Computed values

the reaction H2O* + O* → 2 OH* on Sc/Si-terminated ScSi(010) (axes c < a < b)
functional: harmonic transition-state theory on rev-vdW-DF2
remark: this method missed its lab check on barriers
300 °C reverse rate constant per site at unit coverages, log10(k/s⁻¹): 3.4

MoO₂I₂(a) → MoO₂I(a) + I(a) on the Mo(110) surface with a preadsorbed oxygen density of 10.7 atoms/nm², slab area 1.12 × 10⁻¹⁴ cm² per cell
functional: harmonic transition-state theory on optB88-vdW//rev-vdW-DF2
remark: the same calculation in rev-vdW-DF2 missed its lab check on clean surfaces' barriers; the layer rearranges into a higher form than its reference, and a lower one may exist; the layer has a lower arrangement that the search missed; the barrier may be far too high, as the path may not begin at the reactant's lowest pose; no saddle was found on the path
300 °C reverse rate constant per site at unit coverages, log10(k/s⁻¹): 4.2

dissociation of MoO₂(HBr)N* into MoO₂N* and HBr* on Mo/N-terminated β-Mo₂N(001)
functional: harmonic transition-state theory on RPBE//rev-vdW-DF2
remark: only an estimate, as no saddle converged; a reactant or product has no intact minimum
300 °C reverse rate constant per site at unit coverages, log10(k/s⁻¹): 13.1

surface reaction H₂O* + Cl* → HCl* + OH* on the Si-terminated (112) surface of tetragonal MoSi₂
functional: harmonic transition-state theory on rev-vdW-DF2
remark: this method missed its lab check on barriers
300 °C reverse rate constant per site at unit coverages, log10(k/s⁻¹): 12.1

O–P bond breaking in PO* to yield O* and P* on Si-terminated PtSi(011) (crystal axes b < a < c)
functional: harmonic transition-state theory on rev-vdW-DF2
remark: this method missed its lab check on barriers; the surface itself rearranges
300 °C reverse rate constant per site at unit coverages, log10(k/s⁻¹): 9.8

the reaction CCCCC* → CCCC* + C* on Ru/Si-terminated CsCl-type RuSi(110)
functional: harmonic transition-state theory on r²SCAN+rVV10//rev-vdW-DF2
remark: the same calculation in rev-vdW-DF2 missed its lab check on barriers; the surface itself rearranges
300 °C reverse rate constant per site at unit coverages, log10(k/s⁻¹): 0.9

loss of one I atom from adsorbed SiHI₂ to the Co/Si-terminated CoSi(100) surface, leaving SiHI* and I*
functional: harmonic transition-state theory on rev-vdW-DF2
remark: this method missed its lab check on barriers; a bond is so stretched that an adsorbate may be little more than its pieces
300 °C reverse rate constant per site at unit coverages, log10(k/s⁻¹): 11.3

SiFI(ads) → SiI(ads) + F(ads) on C54-TiSi₂(131) (Si/Ti termination, a < b < c)
functional: harmonic transition-state theory on optB88-vdW//rev-vdW-DF2
remark: the same calculation in rev-vdW-DF2 missed its lab check on barriers; the surface itself rearranges
300 °C reverse rate constant per site at unit coverages, log10(k/s⁻¹): 11.0

surface step H₂O* + I* ⟶ HI* + OH* on Al₃Ta(110) terminated by Al
functional: harmonic transition-state theory on r²SCAN+rVV10//rev-vdW-DF2
remark: the same calculation in rev-vdW-DF2 missed its lab check on barriers
300 °C reverse rate constant per site at unit coverages, log10(k/s⁻¹): 11.6

the reaction AlClI2* → AlI2* + Cl* on Al/Co-terminated CoAl(110)
functional: harmonic transition-state theory on rev-vdW-DF2
remark: this method missed its lab check on barriers; a bond is so stretched that an adsorbate may be little more than its pieces
300 °C reverse rate constant per site at unit coverages, log10(k/s⁻¹): 5.8

C2(ads) → 2 C(ads) on TaSi₂(101̄2) (Si termination)
functional: harmonic transition-state theory on optB88-vdW//rev-vdW-DF2
remark: the same calculation in rev-vdW-DF2 missed its lab check on barriers; the surface itself rearranges; the saddle has no imaginary mode on a rigid slab
300 °C reverse rate constant per site at unit coverages, log10(k/s⁻¹): 5.7

reaction Ru(cymene)(chd)* → Ru(cyclo[C(C(CH3)2)CHCHC(CH3)CHCH])(chd)* + H* on Ru(0001), chd: 1,3-cyclohexadiene, cymene: p-cymene
functional: harmonic transition-state theory on r²SCAN+rVV10//rev-vdW-DF2
remark: the same calculation in rev-vdW-DF2 missed its lab check on barriers; a bond is so stretched that an adsorbate may be little more than its pieces
300 °C reverse rate constant per site at unit coverages, log10(k/s⁻¹): -10.7

reaction Al(CH3)* + H* → Al* + CH4* on Al-terminated θ-CuAl2(001)
functional: harmonic transition-state theory on rev-vdW-DF2
remark: this method missed its lab check on barriers
300 °C reverse rate constant per site at unit coverages, log10(k/s⁻¹): -4.5

the reaction Ti(NH3)F* → TiF* + NH3* on N/Ti-terminated TiN(100)
functional: harmonic transition-state theory on optB88-vdW//rev-vdW-DF2
remark: the same calculation in rev-vdW-DF2 missed its lab check on barriers; a lower minimum than the products' lies just after the saddle
300 °C reverse rate constant per site at unit coverages, log10(k/s⁻¹): 10.8

SiCl₂F₂* -> SiCl₂F* + F* on IrSi(011) with Si termination, in the b < a < c setting
functional: harmonic transition-state theory on RPBE//rev-vdW-DF2
remark: further bonds break past the saddle
300 °C reverse rate constant per site at unit coverages, log10(k/s⁻¹): -6.6
common logarithm of the reaction probability per molecule striking the surface from the gas at 300 °C: -15.5

elementary step HCN* + * → CN* + H* on tetragonal WSi₂(112) with Si termination
functional: harmonic transition-state theory on RPBE//rev-vdW-DF2
300 °C reverse rate constant per site at unit coverages, log10(k/s⁻¹): -1.3
common logarithm of the reaction probability per molecule striking the surface from the gas at 300 °C: -5.5